Calculated properties

The (001) surface plane of cubic titanium (Ti) (Fm-3m) (8.1 Å thick film) was studied in MEAM (force field), where its E_surf equals 2.48 J m⁻². As measured, Ti (phase not stated) has a mean surface energy of 1.69 J/m² (solid-vapor, at the melting point).